DFT results

formula; symmetry; system; theory; remark; result; expt.
V2Pt3S4Se6; P3m1; -; rev-vdW-DF2; -; "lattice constant a 3.605 Å; lattice constant c 26.44 Å; density 7.196 g/cm³; mean distance to the nearest neighbour 2.469 Å"; -
PtCaO₃; #194; -; LDA; doubtful: it includes the strain energy of another functional's geometry; formation energy -1.65 eV/atom; -
GaNi₂Co; #123; -; vdW-DF-C09; -; calculated band gap 0.00 eV; -
In₂Ru₃B₂; #65; -; r2SCAN; -; bulk modulus 193 GPa; -
AgCoBa₂N₂; #47; -; MACE-MPA-0 (machine-learned potential); -; volume 20.9 Å³/atom; -
SrScFe4Ge4; C2/m; -; LDA; -; "density of states within about 0.2 eV of the Fermi level 1.058 states/eV per atom; spin polarisation near the Fermi level -53.61 %; largest spin moment on one atom 1.037 μB"; -
TiRu2Pt; P4/mmm; -; r2SCAN; -; calculated band gap 0.00 eV; -
SnCdMg₄S₆; #10; -; r2SCAN; -; calculated band gap 0.88 eV; -
CdZn2O3; P3m1; -; r2SCAN; -; "lattice constant a 3.316 Å; lattice constant c 16.71 Å; density 6.077 g/cm³; mean distance to the nearest neighbour 2.012 Å; shortest distance from Cd to its first shell of neighbours 2.159 Å; longest distance from Cd to its first shell of neighbours 2.205 Å"; -
ScRbTe₂; #194; -; r2SCAN; -; lowest optical phonon at the zone centre (negative if imaginary) 30.95 cm⁻¹; -
Zn₂BePbS₄; #156; -; PET-OMat-S+D3(BJ) (machine-learned potential); without LO-TO splitting; highest zone-center phonon 509 cm-1; -
ZrHf₃S₅Te₃; #156; -; HSE06+D3(BJ); -; calculated band gap 0.00 eV; -
NbLa₂LiO₆; #146; -; RPA@r2SCAN; doubtful: it includes the strain energy of another functional's geometry; formation energy -3.23 eV/atom; -
CO₂; #136; starting from the P41212 structure; G0W0+BSE; -; "binding energy of the lowest direct exciton 4.692 eV; refractive index at 589 nm with excitons 1.480"; CO2 (cubic): refractive index 1.4 (at 589 nm, solid CO2)
ilmenite-type ZnSiO₃; -; uniaxial strain ∥ [0001]: +3.6%, transverse dimensions constant; PBEsol; doubtful; hole mass (harmonic mean over directions) 1.761 m_e; -
PdIrHf₂Si₂; #11; -; HSE06; -; calculated band gap 0.00 eV; -
BaLa5S8; I-4; -; PBEsol; -; bulk modulus 77 GPa; -
Cu₂Pt₃Ba; #191; uniaxially strained by +1.2% along [0001]; r2SCAN+SOC; -; volume 18.1 Å³/atom; -
Na2Li4UO6; P-3m1; -; GAM; -; formation energy -1.87 eV/atom; -
W₅Ta₄Cu; #123; -; r2SCAN; -; density of states within about 0.2 eV of the Fermi level 0.566 states/eV per atom; -
InMn₂W; #123; -; PBEsol; -; magnetic moment 0.20 μB/atom; -
FeNi6Ge; P4/mmm; -; PBEsol; -; magnetic moment 0.67 μB/atom; -
Mn₃MgSe₂Te₂; #156; -; r2SCAN; -; largest spin moment on one atom 4.504 μB; -
CrAsSe; #29; ↑↑↓↓ spin order; r2SCAN; -; "largest spin moment on one atom 3.147 μB; energy relative to the parallel start 52.67 meV per Cr atom"; -